{"compound": "Ag4Sn2Se5", "space_group": "P-1", "system": "S substituting for Se (next to 6 Sn), 1 in 15", "method": "r²SCAN", "lattice constant a [Å]": 4.180, "b [Å]": 4.182, "c [Å]": 18.38, "average of the 6 shortest interatomic distances from the doping site [Å]": 2.938, "relative change in volume per atom [%]": -0.731}
{"compound": "RbNaCuP", "space_group": "P2₁/m, no. 11", "system": "neutral rubidium-on-sodium antisite defect, 32-site supercell", "method": "HSE06", "calculated widest gap in the density of states around E_F [eV]": 1.576, "calculated energy separation between the highest filled and lowest empty states [eV]": 1.576}